Simulation summary

* Ag₅In₃ (P3m1, No. 156): r2SCAN+rVV10 DOS within ~0.4 eV of EF 0.318 states/eV per atom